r2SCAN+SOC predicts that BaCu2InS4 in I222 has a DOS near EF (about ±0.2 eV) of 0.417 states/eV per atom.